Computed values

gas-phase dissociative ionization e⁻ + GeMe3(vinyl) → GeMe2(vinyl) + CH3⁺ + 2 e⁻
functional: r2SCAN-D4//ωB97X-D3(BJ)
remark: not checked against measurements
thermochemical threshold E_th(0 K): 13.23 eV

RuAl(110) (clean surface), C atom (in C12H13Ru; bonded to 2 H and 2 C; one of 2 alike) of reacted (benzene)(1,3-cyclohexadiene)ruthenium (split into C12H13Ru (on Al and Ru) and H (on Ru)), θ = 1.00 nm⁻²
functional: r2SCAN ΔSCF on r2SCAN+rVV10 geometries
remark: its lab check passed, but had no case like this; other products may be lower; the hole is probably overscreened in this small cell; a charge-transfer final state, so the main line may lie higher
E_B(C 1s) (E_F = 0, calibrated to one experimental line): 285.25 eV

Si, cobalt on a lattice site, total magnetization (μB): 1 for q = 0, 2 for q = -1
functional: HISS
remark: may be a broken-symmetry spin state; from an extrapolated curve; such barriers missed their lab check, and real ones can be far lower
classical e⁻ capture barrier (CCD curve crossing, q_initial = 0): 0.87 eV
height of the crossing point above the initial-state minimum in the configuration coordinate diagram, hole capture at q = -1: 1.00 eV

SiCl2F on Si-terminated tetragonal WSi2(112)
functional: RPBE//rev-vdW-DF2
remark: the same calculation in rev-vdW-DF2 missed its lab check; some starts fell apart, so it may be short-lived
formation energy (gas-phase reference states: HF, SiH4, HCl, H2): -3.07 eV

solid Ta(NMe2)4Cl, P21/c molecular crystal with 4 formula units in the primitive unit cell
functional: rev-vdW-DF2
mean Ta-Cl bond length: 2.513 angstrom
mean Ta-N bond length: 1.999 angstrom
min. intermol. Cl-H dist.: 2.67 angstrom
shortest intermolecular hydrogen–hydrogen contact distance: 2.14 angstrom
min. intermol. C-H dist.: 2.88 angstrom

GaNb4S8 (F-43m), r2SCAN structure
functional: LAK
ballistic conductance per unit area across the (001) plane: 0.179 ×10¹⁵ S/m²
ballistic conductance per unit area across the (110) plane: 0.166 ×10¹⁵ S/m²
ballistic conductance per unit area across the (111) plane: 0.162 ×10¹⁵ S/m²

the first transition state in the aqueous cleavage of the Si-O bond of Si(OSiH3)F2-OSiH3 (a cluster model of SiO2) by HF, 3 further explicit waters, etchant at 1 mol/L, associative path; at this point: Si-F forms and 2 H transfers
functional: B3LYP-D4/C-PCM
distance between the central Si and the leaving O: 1.622 angstrom
imaginary frequency magnitude: 223 cm^-1
bond-forming Si–F distance: 2.281 angstrom
entering group–reaction centre–leaving group angle: 81 deg

bare (111)-oriented nickel surface, ordered monolayer of the thiol C2H6S (R-SH → RS* + ½ H2, R = ethyl), surface density 5.5 molecules per nm², 2 in each cell
functional: rev-vdW-DF2
remark: this kind of calculation missed its lab check
monolayer height, measured from the uncoated surface's highest atom to the molecules' highest atom with H omitted: 4.2 angstrom

gas-phase dissociative ionization e⁻ + SiH2Me2 → SiHMe2⁺ + H + 2 e⁻
functional: ωB97M-V//ωB97X-D3(BJ)
remark: not checked against measurements
thermochemical threshold E_th(0 K): 10.57 eV

water-induced Si–O bond scission in aqueous SiF3-OSiH3 (a molecular model of SiO2), 3 additional explicit water molecules, pure water, associative mechanism
functional: PBE0-D3(BJ)/SMD//B3LYP-D4
remark: this method missed its lab check; the change with temperature is unreliable
log10 of the Eyring rate constant per bond (s⁻¹) in pure water at 80 °C: 7.0
log10 of the Eyring rate constant per bond (s⁻¹) in pure water at 160 °C: 6.7

amorphous Ta36Si24N40, melt-quenched
functional: r2SCAN on PBEsol geometries
remark: a learned potential made the glass
density of states at the Fermi level: 0.29 states/(eV atom)

polar orthorhombic (Pca21) ZrO2 with Mn on 6.25% of the cation sites and compensating vacancies on 3.12% of the O sites, stress-free, one quasi-random Zr30Mn2O62 cell, lowest unconstrained path found for polarization reversal in 32 formula units
functional: DFT (r2SCAN)
remark: not checked against measurements; its saddle is one of uniform reversal
polarization switching barrier: 24.5 meV per formula unit

regular Si-N bond near the interface of nitrided SiO2 on 4H-SiC(11-20), 0.8 Å into the 4H-SiC from interface 1, total charge 0, reaction: among the atoms of Si-N + H2O, a step that breaks Si-O and O-H and forms Si-O, Si-O and N-H
functional: r2SCAN + transition-state theory with a kT/h prefactor
remark: one path at one site in one model; a more direct path may be much lower; not checked against measurements
lg(k_f/s⁻¹), ZPE-corrected, at 125 °C: -9.0
lg(k_f/s⁻¹), ZPE-corrected, at 400 °C: 0.2
common logarithm of the zero-point-corrected back-reaction rate in s⁻¹ at 125 °C: -1.7
common logarithm of the zero-point-corrected back-reaction rate in s⁻¹ at 400 °C: 4.5

amorphous Al2O3 with 7.2 OH per nm², reaction O-H* + Ru(tmm)(CO)3 → O-Ru(CO)3(tmm·H)* (Ru(tmm)(CO)3 = tricarbonyl(trimethylenemethane)ruthenium) at a full inhibitor layer of acetic acid (bound by AcOH + OH* → C2H3O2* + H2O; 5.4 per nm²), less one molecule per cell,, 1.11 nm² cell, gas at 10 Pa
functional: transition-state theory on ωB97M-V//r2SCAN+rVV10
remark: not checked against measurements; one patch of a glass that a learned potential made; the reference layer relaxed to a lower form; the slab has a lower form; with estimated vibrations
base-10 logarithm of the unimolecular rate constant from the adsorbed state in s⁻¹ at 250 °C: -4.2

clean Ge(001)-(2×1) surface, reaction C2H2(g) → C2H2* (addition to dangling bonds; one C atom bonds to each site) at neighbouring atoms of two dimers in one row (bare Ge and bare Ge), 2.56 nm² supercell
functional: transition-state theory on RPBE//r2SCAN+rVV10
remark: r2SCAN+rVV10 missed its lab check on barriers
log10 r (r in s⁻¹ per free site), from the gas phase at 1 Torr and 300 °C: -5.2
log10 r (r in s⁻¹ per free site), from the gas phase at 1 Torr and 400 °C: -4.1
log10 r (r in s⁻¹ per free site), from the gas phase at 1 Torr and 500 °C: -3.3

decomposition of chemisorbed or physisorbed CH3O to surface-bound HCHO and H on Al/Co-terminated CoAl(110)
functional: rev-vdW-DF2
length of the breaking C-H bond in the transition state: 1.49 angstrom
rigid-slab imaginary frequency at the first-order saddle point, given as a positive number: 741 cm^-1
Bader charge on the adsorbate in the transition state (net): -0.86 e
zero-point energy contribution to the forward activation barrier: -0.16 eV

gaseous Ga(SiH3)(CH3)2
functional: ωB97X-D3(BJ)
dipole moment μ: 1.22 D

Ru at the Σ9 (114)[1-10] symmetric tilt boundary in body-centred cubic Mo, solute in place of Mo, solute density per area 1.19 nm⁻²
functional: r2SCAN + Landauer transport
remark: this method missed its lab check on pure metals' clean boundaries; may not be converged
change in specific resistance relative to the clean grain boundary: 0.031 fΩ m²
specific resistance: 0.922 fΩ m²
average probability of electron reflection: 53.1 %
Landauer conductance per unit area: 0.5763 ×10¹⁵ S/m²

bare m-HfO2(-111) surface, adsorbed product of the step MoO2Cl2 → MoO2Cl* + Cl*, θ = 0.76 nm⁻²
functional: r2SCAN on r2SCAN+rVV10 geometries
remark: the product may have lower forms
adsorbate-induced vacuum level shift relative to the adsorbate-free surface: 0.24 eV

gaseous SiEt(OMe)2, name: ethyldimethoxosilicon
functional: ωB97X-D3(BJ)
minimum spin population on one MeO ligand (Hirshfeld): 0.09
maximum Hirshfeld α − β electron population of a single OMe ligand: 0.10

H_i in a-In-Ga-Zn-O (In:Ga:Zn = 4:1:1), sample average
functional: DD-PBE0 + transition-state theory with r2SCAN prefactors
remark: a learned potential made the glass; the activation energy is too high, to judge by measurements
base-10 logarithm of the defect diffusivity in cm²/s at 100 °C in the +1 charge state: -19.6
base-10 logarithm of the defect diffusivity in cm²/s at 200 °C in the +1 charge state: -15.8
base-10 logarithm of the defect diffusivity in cm²/s at 300 °C in the +1 charge state: -13.2
base-10 logarithm of the defect diffusivity in cm²/s at 400 °C in the +1 charge state: -11.4

gaseous Rh(CO)(PF3)⁺, cation of: carbonyl(trifluorophosphine)rhodium
functional: ωB97M-V//ωB97X-D3(BJ)
spin multiplicity of the ground state: 1

non-crystalline In–Ga–Zn oxide with [In]:[Ga]:[Zn] = 3:1:1, O atom (bonded to 1 In, 1 Ga and 2 Zn; 3.08 Å from the defect) at interstitial H (charge -1; as a hydroxyl; nearest metals Zn at 2.3 Å, Zn at 2.5 Å, In at 2.5 Å, In at 2.8 Å and Ga at 3.0 Å)
functional: DFT (r2SCAN)
remark: such values missed their lab check; a learned potential made the glass; metals trap two of the electrons, and in HSE06 such forms are almost never as stable as charge +1; includes a lasting rearrangement of the glass
¹⁷O quadrupole coupling C_Q (eQV_zz/h): -1.68 MHz
electric-field-gradient (EFG) asymmetry η: 0.62

SiO2 glass of ordinary density modelled by the bond-switching method, one Kr atom, at the bottleneck of one simulation cell, within a ring of 8 Si and 8 O, centered 2.04 Å from the nearest atom of the unperturbed glass, shortest contact Kr···O 2.70 Å
functional: rev-vdW-DF2 on r2SCAN+rVV10 geometries
remark: the same calculation in r2SCAN+rVV10 missed its lab check on average over such films; the glass is a bond-switching model
permeation energy barrier ΔE_perm (top of the easiest pathway through the glass, with the free gas as zero): 1.72 eV
migration barrier from the lowest-energy site to the highest saddle point on the most favorable path through the glass: 1.96 eV

bare Ru(0001), band of the C-H stretch of CH3 bonded to N (the highest in wavenumber of 5 such; one mode per cell) at the reacting site after the step Hf(NMe2)4 → Hf(NMe2)3* + NMe2*, 1.0 nm² cell
functional: r2SCAN+rVV10
remark: such values missed their lab check in r2SCAN+rVV10; the product may have lower forms
harmonic vibrational wavenumber ν̃: 3104 cm^-1
anharmonic vibrational frequency in the Morse approximation: 2973 cm^-1
ν̃_harm with H replaced by ²H: 2292 cm^-1

Ca2N (R-3m, #166)
functional: PBEsol + Boltzmann transport with electron-phonon scattering
remark: the same calculation in r2SCAN missed its lab check on Hall coefficients for a constant mean free path; without dispersion, so weakly bound layers or chains may lie too far apart; so anisotropic that a polycrystal's value can lie far from the mean
ordinary low-field Hall coefficient R_H for B ∥ a at 295 K (negative for electrons): -9.93 ×10⁻¹⁰ m³/C
ordinary Hall resistivity per unit field ρ_H/B at 295 K for weak B along c (negative for electron-like conduction): -4.60 ×10⁻¹⁰ m³/C
ordinary ⟨R_H⟩ (295 K, B → 0, orientation average): -8.15 ×10⁻¹⁰ m³/C
μ_Hall (295 K, e-ph scattering only, from direction-averaged quantities): 75 cm² V⁻¹ s⁻¹

a-Si3N4 with an areal density of 4.3 per nm² for NH2 and 4.3 per nm² for NH, reaction N-H* + Hf(MeCp)2Me(OMe) → N-Hf(MeCp)2Me* + MeOH (Hf(MeCp)2Me(OMe) = methoxo(methyl)bis(methylcyclopentadienyl)hafnium) at a full inhibitor layer of acetylacetone (enol) (bound by Hacac + NH2* → C5H7O2* + NH3; 3.4 per nm²), less one molecule per cell,, cell footprint 1.16 nm², gas pressure set to 10 Pa
functional: transition-state theory on HSE06-D3(BJ)//r2SCAN+rVV10
remark: not checked against measurements; a higher saddle may lie on the way; a spectator ligand has slipped on or left its metal; its edge-sharing tetrahedra may be unusually reactive; one patch of a glass that a learned potential made; the slab has a lower form; with estimated vibrations
log10 of the net rate per site in s⁻¹ at 150 °C, ignoring competing reactions: -36.5
log10 of the net rate per site in s⁻¹ at 250 °C, ignoring competing reactions: -30.5
log10 of the net rate per site in s⁻¹ at 350 °C, ignoring competing reactions: -26.4

gas-phase reaction BH2N(CH3)2 → BN(CH3)2 + H2
functional: transition-state theory on CCSD(T)//PBE0-D3(BJ) with Lindemann falloff
remark: the same calculation in ωB97M-V missed its lab check on main-group rates
log10 k (s⁻¹) at 300 °C in 100 Pa N2: -20.8

B4La2Ni5 (C2/m, #12), r2SCAN-optimized geometry with lattice parameters b < c < a
functional: DFT (PBEsol)
mean Fermi velocity v_F: 3.05 ×10⁵ m/s

intermediate in the aqueous cleavage of the Zr-N bond of Zr(OH)3-NH2 (a cluster model of the oxidised surface of a nitride of Zr) by HF, 3 further explicit waters, etchant at 1 mol/L, a path on which the metal first binds the new group; at this point: with the bond whole and a new group other than water on the metal
functional: B3LYP-D4/C-PCM
distance between the central Zr and the leaving N: 2.407 angstrom
internuclear separation R(Zr–F) of the new bond: 2.029 angstrom
bond angle between the newly attached and departing groups: 82 deg

HfO2/GaN(0001) interface, mean line of the regular N atoms inside the GaN in a stack
functional: HSE06 ΔSCF
remark: one small model of the interface
binding energy E_b of nitrogen 1s electrons from the top of the GaN valence band, anchored to one experimental line: 395.26 eV

aqueous cleavage of the Hf-O bond of Hf(OH)3-OZr(OH)3 (a cluster model of doped or mixed HfO2) by H2O2 (keeping its O-O bond), plus 3 explicit H2O, etchant conc. 1 M, route beginning with attachment of the incoming group to the metal
functional: ωB97M-V/SMD//B3LYP-D4
remark: this method missed its lab check; the metal has fewer neighbors than in many solids, so may react far more easily than its film; the metal may hold too few waters; ωB97M-V's barriers on metals are below measured ones; forms with a further bridge, which can be much lower, were left out
Gibbs free energy barrier at 25 °C (largest rise from the reactants or any preceding minimum): 57.1 kJ mol⁻¹
log10(k_Eyring/s⁻¹) per bond at 25 °C with 1 mol/L etchant: 2.8